Computed values

crystal  space group  case  functional  remark  result
Mo  Im-3m, #229  Cr_Mo at the 1/2⟨111⟩ edge dislocation, slip vector 1/2⟨111⟩ on (110), line sense along ⟨112⟩, one defect per 7.7 Å of dislocation length  PBEsol  -  nearest-neighbor distance of Cr in the bulk 2.68 Å; Lowdin charge of Cr, bulk 0.32 e
Si  Fd-3m, #227  Cr_i at the interstitial-type Frank partial, Burgers vector 1/3⟨111⟩, line along ⟨110⟩, fault plane (111), core structure: 5/7 ring, with every atom fourfold, one defect per 15.4 Å of line  r²SCAN  -  nearest-neighbor distance of Cr in bulk, q = +1 2.47 Å; q_Löwdin(Cr), bulk, defect charge +1 0.72 e; Hirshfeld moment on the Cr atom in the bulk crystal (q = +1) 3.52 Bohr magnetons
W  Im-3m, #229  Cr_W at the 1/2⟨111⟩ edge dislocation, slip vector 1/2⟨111⟩ on (110), line sense along ⟨112⟩, one defect per 7.7 Å of dislocation length  PBEsol  -  Cr nearest-neighbour distance at the dislocation core 2.38 Å; Löwdin charge on Cr at the dislocation core 0.29 e; lowest-energy site to core center distance 0.7 Å; percentage excess in Voronoi volume at its preferred site in the pristine core -3.0 %
Ir  Fm-3m, #225  Ir-site Cr impurity at the 60° dislocation (b = 1/2⟨110⟩), slip vector 1/2⟨110⟩ on (111), line sense along ⟨110⟩, one defect per 8.1 Å of dislocation length  PBEsol  -  nearest-neighbor distance of Cr in the bulk 2.66 Å; Lowdin charge of Cr, bulk 0.30 e
Al  Fm-3m, #225  Cr substituting for Al at the unstable stacking fault for 1/6[11-2] slip on (111)  r²SCAN  -  nearest-neighbour distance of Cr at the site closest to the fault plane 2.738 Å; shortest interatomic distance to Cr at a site far from the fault 2.78 Å; V<sub>rel</sub> (far from the fault) -3.3 Å³
GaN  P6<sub>3</sub>mc, #186  Ga-site Cr at a c-type TSD, [0001] Burgers vector, [0001] line, energetically preferred core among those found, defect–defect distance along the line 10.4 Å  r²SCAN  an electronic state is unsure  nearest-neighbor distance of Cr in bulk, q = +1 1.88 Å; q_Löwdin(Cr), bulk, defect charge +1 1.35 e; Hirshfeld moment on the Cr atom in the bulk crystal (q = +1) 1.85 Bohr magnetons
GaAs  F-43m, #216  Cr substituting for Ga at the As core of a 90° Shockley partial, Burgers vector 1/6⟨112⟩, line along ⟨110⟩, glide plane (111), core structure: glide set, with the double-period reconstruction, one defect per 16.0 Å of line  r²SCAN  -  nearest-neighbor distance of Cr in bulk, q = -1 2.46 Å; q_Löwdin(Cr), bulk, defect charge -1 0.86 e; Hirshfeld moment on the Cr atom in the bulk crystal (q = -1) 3.57 Bohr magnetons